Simulation summary

Calculations on the recoil ejection of O from the surface of amorphous HfO₂, OH-terminated at 6.7 per nm² (kick along the outward normal to the O atom, which has 3 O-Hf bonds to the surface and lies 3.17 Å below the highest atom, 1.19 nm² cell at 0 K, one trajectory after a recoil of 12.65 eV) with r2SCAN molecular dynamics (remark: a learned potential made the glass) yield a kinetic energy of the O along the normal (at 43.98 fs) of 2.72 eV, a kinetic energy of the O along the normal (at 52.97 fs) of 2.45 eV, a kinetic energy of the O along the normal (at 61.97 fs) of 2.24 eV, a kinetic energy of the O along the normal (at 72.47 fs) of 2.07 eV and a kinetic energy of the O along the normal (at 82.97 fs) of 1.95 eV.